Calculated properties

At the r2SCAN level, BaMg2Ag [R3m] shows a principal EFG component Vzz at the Ba site of -4.47 ×10²¹ V/m², a quadrupole asymmetry parameter for barium of 0.00, a magnitude of the Ba quadrupole coupling constant of 25.5 MHz, a highest Ba NQR frequency of 12.8 MHz, a principal EFG component Vzz at the Ag site of 10.6 ×10²¹ V/m² and a quadrupole asymmetry parameter for silver of 0.00.
At the r2SCAN level, Ni1 Pa1 Pb2 S5 [Cmc2₁] shows a principal EFG component Vzz at the Ni site of 14.5 ×10²¹ V/m², a quadrupole asymmetry parameter for nickel of 0.33, a magnitude of the Ni quadrupole coupling constant of 56.8 MHz and a highest Ni NQR frequency of 28.9 MHz.
According to r2SCAN+rVV10, Cl6 Cs2 Th1 [P-3m1] has a principal EFG component Vzz at the Cs site of -2.06 ×10²¹ V/m², a quadrupole asymmetry parameter for cesium of 0.00, a magnitude of the Cs quadrupole coupling constant of 0.170 MHz, a highest Cs NQR frequency of 0.037 MHz, a principal EFG component Vzz at the Th site of 10.2 ×10²¹ V/m² and a quadrupole asymmetry parameter for thorium of 0.00.
According to r2SCAN, Ba1 Mo1 P2 Ru1 [I-4m2] has a principal EFG component Vzz at the Ba site of -11.5 ×10²¹ V/m², a quadrupole asymmetry parameter for barium of 0.00, a magnitude of the Ba quadrupole coupling constant of 65.8 MHz, a highest Ba NQR frequency of 32.9 MHz, a principal EFG component Vzz at the Mo site of 10.0 ×10²¹ V/m² and a quadrupole asymmetry parameter for molybdenum of 0.00.
At the r2SCAN level, Co1 Ga1 Y4 [C2/c] shows a principal EFG component Vzz at the Co site of -1.93 ×10²¹ V/m², a quadrupole asymmetry parameter for cobalt of 0.77, a magnitude of the Co quadrupole coupling constant of 19.6 MHz, a highest Co NQR frequency of 3.94 MHz, a principal EFG component Vzz at the Ga site of 7.06 ×10²¹ V/m² and a quadrupole asymmetry parameter for gallium of 0.17.
At the r2SCAN level, Si2 Ta3 [P4/mbm] shows a principal EFG component Vzz at the Si site of 1.70 ×10²¹ V/m² and a quadrupole asymmetry parameter for silicon of 0.68.
According to r2SCAN, Pd1 Sc2 Si3 [Cm] has a principal EFG component Vzz at the Pd site of 4.35 ×10²¹ V/m², a quadrupole asymmetry parameter for palladium of 0.42, a magnitude of the Pd quadrupole coupling constant of 69.4 MHz and a highest Pd NQR frequency of 20.2 MHz.
According to r2SCAN, Hf2 P1 Zn1 [P2₁/m] has a principal EFG component Vzz at the Zn site of -4.94 ×10²¹ V/m², a quadrupole asymmetry parameter for zinc of 0.83, a magnitude of the Zn quadrupole coupling constant of 14.6 MHz, a highest Zn NQR frequency of 3.97 MHz, a principal EFG component Vzz at the P site of 2.30 ×10²¹ V/m² and a quadrupole asymmetry parameter for phosphorus of 0.36.
According to r2SCAN, O4 Pb1 Ti1 [I4₁md] has a principal EFG component Vzz at the Pb site of 20.2 ×10²¹ V/m², a quadrupole asymmetry parameter for lead of 0.50, a principal EFG component Vzz at the Ti site of 3.26 ×10²¹ V/m², a quadrupole asymmetry parameter for titanium of 0.81, a magnitude of the Ti quadrupole coupling constant of 19.5 MHz and a highest Ti NQR frequency of 3.88 MHz.
At the r2SCAN level, Au2 Cu2 Mg1 [C2/m] shows a principal EFG component Vzz at the Mg site of 1.00 ×10²¹ V/m², a quadrupole asymmetry parameter for magnesium of 0.11, a magnitude of the Mg quadrupole coupling constant of 4.81 MHz, a highest Mg NQR frequency of 1.44 MHz, a principal EFG component Vzz at the Cu site of -0.95 ×10²¹ V/m² and a quadrupole asymmetry parameter for copper of 0.85.
At the r2SCAN+rVV10 level, ordered Rb₀.₅Li₀.₅CuCl₂ [I222] shows a principal EFG component Vzz at the Rb site of 2.36 ×10²¹ V/m², a quadrupole asymmetry parameter for rubidium of 0.49, a magnitude of the Rb quadrupole coupling constant of 7.62 MHz, a highest Rb NQR frequency of 3.96 MHz, a principal EFG component Vzz at the Li site of 0.024 ×10²¹ V/m² and a quadrupole asymmetry parameter for lithium of 0.52.
According to r2SCAN, Ag2 O8 P2 Zr1 [P-3] has a principal EFG component Vzz at the Ag site of -9.63 ×10²¹ V/m², a quadrupole asymmetry parameter for silver of 0.00, a principal EFG component Vzz at the Zr site of -1.74 ×10²¹ V/m², a quadrupole asymmetry parameter for zirconium of 0.00, a magnitude of the Zr quadrupole coupling constant of 7.39 MHz and a highest Zr NQR frequency of 2.22 MHz.